At the r2SCAN+rVV10 level, C18H12Lu2O14 (space group P-1) shows a bulk modulus B of 35 GPa.

At the r2SCAN+rVV10 level, SrCa2SnBr8 (space group P2/m) shows an average net Bader charge per Sr atom of 1.60 e, an average net Bader charge per Ca atom of 1.58 e, an average net Bader charge per Sn atom of 1.23 e and an average net Bader charge per Br atom of -0.75 e.